Calculated properties

[HSE06 ΔSCF on r2SCAN+rVV10 geometries] (0001) face of beta-Si3N4 bearing 6.0 NH2 and 6.0 NH species per square nanometre, C atom (in a molecule with no bond to the surface; bonded to N and 2 C; C-N 1.37 Å, C-C 1.40 to 1.41 Å) of intact adsorbed benzotriazole, coverage 0.67 per nm² (remark: not checked against measurements): core-level C 1s binding-energy shift (relative to C bonded to N and 2 C in gaseous benzotriazole, 1.38, 1.40 and 1.41 Å from its heavy neighbours) = -1.56 eV